DFT results

At the r²SCANh level, La7InAl7AsO24 [P1] shows a mean atomic volume of 11.3 Å³/atom.

According to r2SCAN meta-GGA, Ba3Fe2O6 [I4/mmm] has a max. atomic moment of 3.57 μB, a magnetisation μ0M of 0.00 T and an energy of the lowest non-ferromagnetic order relative to the ferromagnetic state of -227 meV per magnetic atom.